Calculated properties

With PBEsol, we obtain for trigonal Zr3CrIn2C2 (zirconium chromium indium carbide) (#156) (remark: without LO-TO splitting) a highest optical phonon frequency at Γ of 607 1/cm.